First-principles data

We ran HSE06 on CsPbAs [R3m] and found that its theoretical band gap is 0.7 eV. When ordered BaAl0.5Ga0.5SnH [P3m1] (SL with (m, n) = (1, 1)) is calculated with r²SCAN (remark: doubtful: two programs disagree under PBEsol), the hole mass (harmonic mean over directions) is 0.125 m_e. We ran TASK on Cd3Hg3S4Se2 [P1] (1 + 1 superlattice) and found that its hole mass (harmonic mean over directions) is 0.257 m_e and its median energy of the optical transitions is 5.220 eV. We ran HSE06 on CuIrAl4 [P4/mmm] (SL with (m, n) = (1, 1)) and found that its energy of formation is -0.5 eV/atom.